According to r2SCAN+D3(BJ), B1 columbium carbide (+2% biaxial strain in the (110) plane) has a density of states within about 0.2 eV of the Fermi level of 0.361 states/eV per atom, a mean Fermi velocity of 8.210 10⁵ m/s, a Drude plasma energy (mean over directions) of 7.545 eV, a resistivity times mean free path, ρλ (mean over directions) of 7.255 10⁻¹⁶ Ω m² and a mean in-plane stress, positive in tension of 12.01 GPa.